First-principles data

| crystal | space group | theory | result |
|---|---|---|---|
| C6H3N5 | P2_1/c | r2SCAN+rVV10 | nearest-neighbour C–H distance 1.08 Å; nearest-neighbour C–N distance 1.16 Å; shortest N–N bond length 1.30 Å; shortest C–C bond length 1.37 Å |
| AgInCl5 | C2/c | r2SCAN+rVV10 | nearest-neighbour Ag–Cl distance 2.46 Å; nearest-neighbour In–Cl distance 2.50 Å |
| BaPt2GaSn | P4/nmm | r²SCAN | nearest-neighbour Pt–Ga distance 2.59 Å; nearest-neighbour Pt–Sn distance 2.69 Å; nearest-neighbour Ba–Ga distance 3.46 Å |
| KTlGeF6 | P312 | r²SCAN | nearest-neighbour Ge–F distance 1.81 Å; nearest-neighbour K–F distance 2.60 Å; nearest-neighbour Tl–F distance 2.83 Å |
| NbAuZn | I4mm | r²SCAN | nearest-neighbour Au–Zn distance 2.73 Å; nearest-neighbour Nb–Zn distance 2.78 Å |
| Mg14ZnVO16 | P4/mmm | r2SCAN+U | nearest-neighbour Mg–O distance 2.07 Å; nearest-neighbour V–O distance 2.11 Å; nearest-neighbour Zn–O distance 2.11 Å |
| MgTiWO6 | P-31c | r²SCAN | nearest-neighbour W–O distance 1.92 Å; nearest-neighbour Ti–O distance 1.95 Å; nearest-neighbour Mg–O distance 2.15 Å |
| Mg4Zn3Sn | P4/mmm | r²SCAN | nearest-neighbour Mg–Zn distance 2.84 Å; nearest-neighbour Mg–Sn distance 3.06 Å |
| K2TeF7 | C2/c | r²SCAN | nearest-neighbour Te–F distance 1.99 Å; nearest-neighbour K–F distance 2.63 Å |
| TlNi2S3 | R-3m | r²SCAN | nearest-neighbour Ni–S distance 2.20 Å; nearest-neighbour Tl–Ni distance 3.02 Å |
| Sc5Ni4Ru | P4/mmm | r²SCAN | nearest-neighbour Sc–Ni distance 2.72 Å; nearest-neighbour Sc–Ru distance 2.73 Å |
| Tl3Se2S | Immm | r2SCAN+rVV10 | nearest-neighbour Tl–S distance 2.85 Å; nearest-neighbour Tl–Se distance 2.88 Å |